Formula, Symmetry, System, Method, Remark, Result
bare Ir(111), -, "Mo atom (in Cl2MoO; bonded to O and 2 Cl, and to 2 Ir of the surface) of the adsorbed product of the step MoO2Cl2 → MoOCl2* + O*, coverage 0.98 per nm²", r²SCAN ΔSCF on r²SCAN+rVV10 geometries, "its lab check passed, but had no case like this; its calibration, in a metal, may not carry over; the product may have lower forms; less sure for a transition metal in a compound", "Mo 3d5/2 binding energy (referenced to the Fermi level, calibrated to one measured line) 229.36 eV"
cubic Cu2O (cuprous oxide), Pn-3m, titanium-on-copper substitution, r²SCAN with HSE06 band edges, such peaks were too low in GaN; this method missed its lab check on levels, luminescence peak if a centre of charge 0 captures a hole radiatively 0.63 eV
outward diffusion of N at the Sc-terminated ScSi(010) surface, -, "axes c < a < b, the most weakly bound atom of an adsorbed layer of 5.2 N atoms/nm² (3 per cell), with the others left on the surface, from its most stable site up to 2.15 Å deep to that on the surface", r²SCAN+rVV10 on rescaled rev-vdW-DF2 geometries, "not checked against measurements; a lower route may have been missed; not the effective barrier, as the route passes a lower minimum that would trap the atom", "energy of the saddle point relative to the starting site, without zero-point energy 0.11 eV"
LaCl3(10-10), -, "reaction La(CH3COO)2* + Cl* + CH3COOH(g) → La(CH3COO)3* + HCl(g) at a top La atom (originally bonded to 8 Cl), A = 1.96 nm² per surface cell", RPBE//r²SCAN+rVV10, not checked against measurements, ΔE_rxn for the ligand-uptake step 0.51 eV
decomposition of surface-bound SiBrCl to surface-bound SiCl and Br on Si-terminated ZrSi2(021) (c < a < b), -, -, optB88-vdW//rev-vdW-DF2, not checked against measurements, ΔEr (each adsorbed species calculated separately) -0.85 eV
monoclinic-phase (001) HfO2 on top of a-SiO2, -, O atom (bonded to 2 Hf at 1.89 to 2.01 Å with an angle of 116°; 2.7 Å from the defect's centre; 0.3 Å into the monoclinic HfO2 from the interface) at interstitial H (charge -1; 0.4 Å into the monoclinic HfO2 from the interface) in a stack, r²SCAN ΔSCF on HSE06 geometries, atoms' shifts narrowly missed their lab check; one small model of the interface, "ΔBE (O 1s, same atom, with defect minus without) -0.48 eV"
cubic PtAl2 (platinum dialuminide), Fm-3m, "chlorine in an interstitial position, Cl kicks out one Pt and occupies its site, HCl and H2 partial pressures of 1 bar each, neglecting compound formation", RPBE on rescaled r²SCAN geometries, "not checked against measurements; the lowest interstitial has a host atom off its site, which may take a high barrier to reach; in the undisturbed crystal it would dissolve less, bind to vacancies much more strongly and perhaps move faster", log10 of the chlorine solubility (atoms per host atom) at 100 °C -27.5; log10 of the chlorine solubility (atoms per host atom) at 400 °C -16.9; log10 of the chlorine solubility (atoms per host atom) at 800 °C -12.0
amorphous gallium zinc oxide with an atomic Ga:Zn ratio of 2:1, -, "Ga atom (bonded to 4 O at 1.80 to 1.87 Å), quenched sample no. 4, free of defects", HSE06 on r²SCAN geometries, such values missed their lab check; a learned potential made the glass, ⁷¹Ga NMR quadrupolar coupling parameter C_Q 14.0 MHz
V_O point defect at the 180° DW on (100) in o-HfO2 (Pca2_1), -, "no sign change of the tetragonal X2⁻ mode, polar layers in register, net charge +1, defect at fractional position (0.25, 0.75, 0.25) of the nonpolar parent, O site with CN = 3, wall area 51 Å² per defect", LDA on r²SCAN+rVV10 geometries, "not checked against measurements; the wall slides freely from some places; the fixed cell favours places midway through a step; uncorrected for its images' field, which can attract the wall", "defect–wall interaction energy, with attraction counted as positive 0.227 eV"
hydrogen-terminated germanium (111) with one Ge-H bond per top-layer atom, -, "etch step (*Ge)SiI3 + H(g) → *Ge• + SiHI3(g) (H• breaking the last Si-Ge back bond, from the Si side), 1.25 nm² slab model", r²SCAN+rVV10, -, Si-H distance at the transition state (a bond that the reaction forms) 1.50 Å; silicon–germanium separation in the transition state for the bond that breaks 2.77 Å; TS imag. freq. (lower limit) 236 cm⁻¹
zinc-blende ZnS, F-43m, "Na on Zn's site next to a vacancy of S, charge +1", r2SCAN meta-GGA, "such values missed their lab check, which had only other elements", "initial-state S 2p core-level binding-energy shift relative to the perfect crystal, averaged over 3 atoms 3.2 Å from the defect center -0.40 eV; initial-state Zn 2p core-level binding-energy shift relative to the perfect crystal, averaged over 3 atoms 3.4 Å from the defect center 1.15 eV; initial-state S 2p core-level binding-energy shift relative to the perfect crystal, averaged over 6 atoms 3.9 Å from the defect center 0.58 eV; initial-state S 2p core-level binding-energy shift relative to the perfect crystal, averaged over 3 atoms 4.6 Å from the defect center 0.66 eV"
reaction tmm* → CH2C(CH)CH2* + H* on Al-terminated Ni2Al3(10-11), -, tmm: trimethylenemethane, RPBE//rev-vdW-DF2, -, activation energy from the adsorbed reactant 2.03 eV
"gas-phase reaction of the precursor Rh(hfac)(CO) with the co-reactant HI, giving RhH(hfac)I(CO) by oxidative addition", -, hfac: hexafluoroacetylacetonate, collision theory for hard spheres 5 Å across, "not checked against measurements; no saddle was found, and the real rate may be far lower; may be far slower at low pressure", base-10 logarithm of an upper limit to the limiting high-pressure rate constant k∞ in cm³ molecule⁻¹ s⁻¹ at 100 °C -9.6; base-10 logarithm of an upper limit to the limiting high-pressure rate constant k∞ in cm³ molecule⁻¹ s⁻¹ at 200 °C -9.6; base-10 logarithm of an upper limit to the limiting high-pressure rate constant k∞ in cm³ molecule⁻¹ s⁻¹ at 300 °C -9.5; base-10 logarithm of an upper limit to the limiting high-pressure rate constant k∞ in cm³ molecule⁻¹ s⁻¹ at 400 °C -9.5
Au diffusion along the coincidence interface of Cu(111) with Ti-terminated TiN(111), -, "matched at 4:3 surface cells, rotated by 30°, TiN strained by -2.4% and -2.4%", RPBE, the same calculation in r2SCAN missed its lab check; an idealized interface; may depend on the cell's width, diffusion barrier of the Au interstitial or interstitialcy along [-101] 0.72 eV; diffusion barrier of the Au interstitial or interstitialcy along [1-21] 0.72 eV
"heavily carbon-doped AlSb (F-43m, 1.1×10²¹ dopant atoms/cm³ on 6.25% of the antimony sites)", -, "non-SOC calculation, ordered array of charge-neutral dopants, undoped r2SCAN+rVV10 cell parameters", LAK on r²SCAN geometries, not checked against measurements, doping-induced shift of the lowest level of the split conduction band edge -0.001 eV; unfolded spectral weight of the lowest component of the split conduction band minimum 78 %; conduction band edge shift ΔEc on doping (second-lowest split level) 0.146 eV; spectral weight carried by the second-lowest level arising from the conduction-band-edge splitting 9 %
monoclinic zirconia, -, "complex formed by fluorine in an interstitial position and a niobium-on-zirconium substitution, charge -2, spin 1, about C1 symmetry, nucleus: Zr with 7 O at 2.08 to 2.25 Å, 3.51 Å from the atom with the most spin", PBEsol on HSE06 geometries, hardly checked against measurements for such a metal; the isotropic part is numerically unsure by about 3 MHz; the isotropic part lacks core polarization, ⁹¹Zr Fermi contact term A_iso -4.62 MHz